Computed values

Ga$_{4}$TeSe$_{2}$S [P3m1] by PBE+D3(BJ) => average distance from each atom to its closest neighbor 2.465 Å, lattice parameter a 3.809 Å, lattice parameter c 15.95 Å, mean bond length between the Ga site and its 4 nearest neighbours 2.485 Å
Li4BN2Cl [P4/mmm] by PET-MAD-S 1.6 (machine-learned potential) => lowest Γ-point phonon frequency excluding acoustic modes (imaginary reported as negative) 167.4 cm⁻¹